Simulation summary

We ran AM05 on tin zinc oxide (Sn2Zn3O5) [Imm2] and found that its V/N is 15.3 A^3/atom.